Calculations on Mo(CO)6(a) → Mo(CO)5(a) + CO(a) on hydrogen-precovered molybdenum (321) at 10.8 H nm⁻² (1.67 nm² cell) with harmonic transition-state theory on optB88-vdW//rev-vdW-DF2 (remark: the same calculation in rev-vdW-DF2 missed its lab check on clean surfaces' barriers; the saddle has no imaginary mode on a rigid slab; may be too fast, as any rise to the separated fragments isn't counted) yield a log10 of the probability of reaction per impinging gas molecule at 300 °C, provided the layer does not block it of 0.0.
Calculations on the reaction Ru(C2H5)Cp(CO)2* → RuCp(CO)2* + C2H5* on Ru(10-15) precovered with 8.9 O per nm² (1.69 nm² cell) with harmonic transition-state theory on rev-vdW-DF2 (remark: this method missed its lab check on clean surfaces' barriers; the layer has a lower arrangement that the search missed; the program warned about an electronic state; the layer rearranges into a higher form than its reference, and a lower one may exist; the search may have missed a lower arrangement of the layer; may be too fast, as any rise to the separated fragments isn't counted) yield a log10 of the probability of reaction per impinging gas molecule at 300 °C, provided the layer does not block it of 0.0.
With harmonic transition-state theory on rev-vdW-DF2, we obtain for the reaction AlH3(N(CH3)3)* → AlH3* + N(CH3)3* on Rh(111) precovered with 9.9 F per nm² (1.01 nm² cell) (remark: this method missed its lab check on clean surfaces' barriers; any barrier to entering the layer is left out; may be too fast, as any rise to the separated fragments isn't counted) a log10 of the probability of reaction per impinging gas molecule at 300 °C, provided the layer does not block it of 0.0.